DFT results

compound	symmetry	case	method	remark	result
Ni4FeZr	F-43m, #216	nickel-site copper (Cu_{Ni}), 1 out of 16	DFT (r2SCAN)	-	density of states within about 0.4 eV of the Fermi level 0.831 states/eV per atom; spin polarisation near the Fermi level -52.19 %; net spin moment of the cell 15.86 μB; largest spin moment on one atom 3.167 μB
Ni4La2GeP3	P-4m2, #115	germanium-site silicon (Si_{Ge}), 1 out of 4	MS1	-	density of states within about 0.4 eV of the Fermi level 0.504 states/eV per atom
La2Ni3AgSi4	P-4m2	neutral Ag-on-La antisite, 30-atom cell	HISS	-	density of states within about 0.4 eV of the Fermi level 0.342 states/eV per atom
Fe13Ge3	Pm-3m, #221	germanium-site manganese (Mn_{Ge}), 1 out of 6	MS1	-	density of states within about 0.4 eV of the Fermi level 0.764 states/eV per atom; spin polarisation near the Fermi level -16.17 %; net spin moment of the cell 56.91 μB; largest spin moment on one atom 2.501 μB
RuTiGe	Pnma, #62	germanium-site arsenic (As_{Ge}), 1 out of 8	optB88-vdW	-	density of states within about 0.4 eV of the Fermi level 0.608 states/eV per atom
Sc6Rh5Ge	Immm	-	hybrid DFT (HSE06)	-	density of states within about 0.4 eV of the Fermi level 0.342 states/eV per atom
CsCl-type AlFe	-	aluminum-site titanium (Ti_{Al}), 1 out of 16	v2-sregTM	-	density of states within about 0.4 eV of the Fermi level 1.042 states/eV per atom; spin polarisation near the Fermi level -62.14 %; net spin moment of the cell 9.648 μB; largest spin moment on one atom 0.979 μB
ZrCuSn	P63mc	-	DFT (r2SCAN)	-	density of states within about 0.4 eV of the Fermi level 0.384 states/eV per atom
InAuPd2	P4/mmm, #123	-	r2SCAN+SOC	-	density of states within about 0.4 eV of the Fermi level 0.209 states/eV per atom
Sc3Zn2Ga	P-3m1	neutral Zn-on-Ga antisite, 36-atom cell	DFT (PBEsol)	-	density of states within about 0.4 eV of the Fermi level 0.748 states/eV per atom
ScTiAl6	P4/mmm	neutral Al-on-Ti antisite, 64-atom cell	DFT (PBEsol)	-	density of states within about 0.4 eV of the Fermi level 0.418 states/eV per atom
SnCdAsP	I2_12_12_1, #24	-	MS-PBEl	-	density of states within about 0.4 eV of the Fermi level 0.075 states/eV per atom; energy of mixing from CdSnAs2 and CdSnP2 in the P-4m2 structure 2.572 meV/atom
MgPdNiIn	F-43m	-	BLYP	-	density of states within about 0.4 eV of the Fermi level 0.531 states/eV per atom; shear modulus (Hill average) 26.99 GPa; Young's modulus (Hill average) 74.27 GPa; elastic constant C11 113.2 GPa; elastic constant C12 93.23 GPa; elastic constant C44 51.18 GPa
Mo5VTi2N4	Pmm2, #25	neutral titanium on the molybdenum site (Ti_{Mo}) (site 1 of 5), supercell size: 24 atoms	hybrid DFT (HSE06)	-	density of states within about 0.4 eV of the Fermi level 0.383 states/eV per atom
AlGa3N3As	Cm, #8	aluminum-site zinc (Zn_{Al}) (site 1 of 2), 1 out of 4	hybrid DFT (HSE06)	-	density of states within about 0.4 eV of the Fermi level 0.042 states/eV per atom
CdO	Fm-3m, #225	-	AM05	-	density of states within about 0.4 eV of the Fermi level 0.293 states/eV per atom
NbCo4Ag	F-43m	neutral Nb-on-Ag antisite, 24-atom cell	HISS	-	density of states within about 0.4 eV of the Fermi level 0.357 states/eV per atom; spin polarisation near the Fermi level 7.08 %; net spin moment of the cell 28.64 μB; largest spin moment on one atom 2.088 μB
Ni6Pt2LaCaB2	P6/mmm, #191	neutral lanthanum on the platinum site (La_{Pt}), supercell size: 36 atoms	DFT (r2SCAN)	-	density of states within about 0.4 eV of the Fermi level 0.390 states/eV per atom
In9SnBi2	P4/mmm	neutral Sn-on-Bi antisite, 24-atom cell	hybrid DFT (HSE06)	doubtful: the cells may differ in a second way, such as a distortion that only some of them made, so their differences needn't come from the stated change	density of states within about 0.4 eV of the Fermi level 0.427 states/eV per atom
Al3Ni2Y	P6/mmm, #191	-	r2SCAN+SOC	-	density of states within about 0.4 eV of the Fermi level 0.432 states/eV per atom
Zr4YN4	I4/m, #87	nitrogen-site carbon (C_{N}), 1 out of 16	hybrid DFT (HSE06)	-	density of states within about 0.4 eV of the Fermi level 0.267 states/eV per atom
D024 Pd3Ti	-	titanium-site magnesium (Mg_{Ti}) (site 2 of 2), 1 out of 12	DFT (PBEsol)	-	density of states within about 0.4 eV of the Fermi level 0.292 states/eV per atom
Al4NiPt3La2	P-4m2, #115	neutral platinum vacancy (V_{Pt}) (5-fold site), supercell size: 30 atoms	SCAN+rVV10	-	density of states within about 0.4 eV of the Fermi level 0.691 states/eV per atom
TiSc3N4	Cmmm, #65	neutral nitrogen self-interstitial (N_{i}), supercell size: 32 atoms	DFT (PBEsol)	-	density of states within about 0.4 eV of the Fermi level 0.185 states/eV per atom